DFT results

crystal; system; method; remark; result
interstitial F at the coincidence interface of Si-terminated CoSi2(111) with N-terminated WC-type TaN(0001); one solute atom per 0.86 nm², matched at 7:12 surface cells, rotated by 10.9°, TaN strained by -2.2% and -2.2%; RPBE; "not checked against measurements; an idealized interface, with no sites tried inside the TaN; a lower structure may exist; the clean interface may be only metastable"; lowest segregation energy relative to an interstitial site in bulk CoSi2 (negative = favored) -2.94 eV
interstitial O at the coincidence interface of Si-terminated CoSi2(111) with β-Si3N4(0001); most favourable interstitial site, a single solute atom per 0.49 nm², 4:1 in-plane cell ratio, misoriented by 0°, Si3N4 strained -1.2%/-1.2%; DFT (r2SCAN); "not checked against measurements; an idealized interface, with no sites tried inside the Si3N4"; energy of the segregated solute minus that of the solute at an interstitial site in bulk CoSi2 -2.36 eV
F interstitial at the coincidence-lattice interface between Si-terminated CoSi2(111) and Ru(0001); interstitial solute at its most stable position, 0.86 nm² of interface per solute, lattices rotated 5.2° and matched at 7:13 surface cells, imposed ruthenium strains 2% and 2%; DFT (r2SCAN); "not checked against measurements; an idealized interface, with no sites tried inside the Ru"; energy of the segregated solute minus that of the solute at an interstitial site in bulk CoSi2 -1.16 eV
interstitial N at the coincidence interface of Si-terminated CoSi2(111) with two sheets of graphene; solute coverage of one atom per 1.10 nm², surface unit cells matched 3:7, relative rotation 10.9°, 0.1% and 0.1% strain on graphene; r2SCAN+rVV10; "not checked against measurements; an idealized interface, with no sites tried inside the graphene"; lowest segregation energy relative to an interstitial site in bulk CoSi2 (negative = favored) -1.18 eV